{"formula": "cubic Cs₂NaTiCl₆", "sg": "Fm3̄m, no. 225", "xc": "DFT (LDA)", "magnetic moment [μB per atom]": 0.10}
{"formula": "orthorhombic Mg₃PdAu₅Zn₃", "sg": "Imm2, no. 44", "xc": "DFT (r2SCAN)", "volume [Å³ per atom]": 16.1}